DFT results

r2SCAN gives H_i defect in amorphous Ga-Zn oxide, cation ratio Ga:Zn = 1:5 (q = +1, hydroxyl with O–Ga = 1.93 Å and O–Zn = 2.10 Å, next O at 1.68 Å from H) (remark: a learned potential made the glass; this method's wavenumbers just missed their lab check) a harmonic O-H stretching frequency of 3210 cm^-1, a bond length d(O-H) of 0.991 angstrom and a Bader net charge on hydrogen of 0.62 e. r2SCAN gives H_i defect in amorphous In-Sn oxide, cation ratio In:Sn = 1:1 (q = +1, O–H group with O–Sn = 2.04 Å, O–In = 2.18, 2.24 Å, H···O = 1.77 Å to the next O) (remark: a learned potential made the glass; this method's wavenumbers just missed their lab check) a harmonic O-H stretching frequency of 3186 cm^-1, a bond length d(O-H) of 0.993 angstrom and a Bader net charge on hydrogen of 0.64 e. r2SCAN gives interstitial H in amorphous In-Ga-Sn-Zn oxide (In:Ga:Sn:Zn = 2:1:1:2) (charge -1, hydroxyl O bonded to Zn at 1.96 and 1.99 Å and In at 2.36 Å, next O at 2.17 Å from H) (remark: a learned potential made the glass; this method's wavenumbers just missed their lab check) a harmonic O-H stretching frequency of 3578 cm^-1, a bond length d(O-H) of 0.974 angstrom and a Bader net charge on hydrogen of 0.58 e. r2SCAN predicts that interstitial H in a non-crystalline In-Ga-Zn mixed oxide (In:Ga:Zn = 1:3:2 by moles of metal) (q = +1, hydroxyl with O–Zn = 1.95 Å and O–In = 2.10 Å, next O at 1.8 Å from H) (remark: a learned potential made the glass; this method's wavenumbers just missed their lab check) has a harmonic O-H stretching frequency of 3362 cm^-1, a bond length d(O-H) of 0.983 angstrom and a Bader net charge on hydrogen of 0.61 e. r2SCAN predicts that H_i defect in amorphous In-Sn oxide, cation ratio In:Sn = 5:1 (q = +1, H attached to an O that binds In at 2.21 Å, 2.32 Å and 2.57 Å, with the second-nearest O 2.0 Å from H) (remark: a learned potential made the glass; this method's wavenumbers just missed their lab check) has a harmonic O-H stretching frequency of 3534 cm^-1, a bond length d(O-H) of 0.978 angstrom and a Bader net charge on hydrogen of 0.61 e. r2SCAN predicts that interstitial H in a non-crystalline In-Sn-Zn mixed oxide (In:Sn:Zn = 4:1:1 by moles of metal) (q = +1, H attached to an O that binds In at 2.19 Å, 2.22 Å and 2.57 Å, with the second-nearest O 2.31 Å from H) (remark: a learned potential made the glass; this method's wavenumbers just missed their lab check) has a harmonic O-H stretching frequency of 3695 cm^-1, a bond length d(O-H) of 0.969 angstrom and a Bader net charge on hydrogen of 0.58 e.